PBEsol run on Sr2NiGe (space group R3m) finished: intrinsic resistivity at 300 K = 53 micro-ohm cm
r2SCAN run on intermetallic Ni₅CuAl₄ (space group #123) finished: intrinsic resistivity at 300 K = 7 micro-ohm cm